Simulation summary

Fe2Co (P-3m1), (10-10) slab, 10.3 Å slab / MACE-MPA-0 (machine-learned potential) / E_surf: 2.72 J m⁻²